Calculated properties

Y5In3 [C2/c], Hf_{Y} center (6-fold site), substituted fraction x = 1/20 | DFT (r2SCAN) | cell length a 13.61 Å | unit-cell edge length b 12.20 Å | lattice parameter c 6.021 Å | average bond length at the dopant site (6 nearest neighbors) 3.038 Å | volume change per atom -1.350 %
Ti4MoC5 [R-3m], Si substituting for C (site 1 of 3), 1 in 20 | DFT (r2SCAN) | cell length a 3.082 Å | lattice parameter c 38.01 Å | average bond length at the dopant site (6 nearest neighbors) 2.325 Å | volume change per atom 2.666 %